Calculated properties

formula  symmetry  system  method  energy relative to the unstrained cell [meV/atom]  mean in-plane stress, positive in tension [GPa]
W2MoSi6  C222  +2.4% biaxial strain in the (100) plane  revPBE  22.42  10.43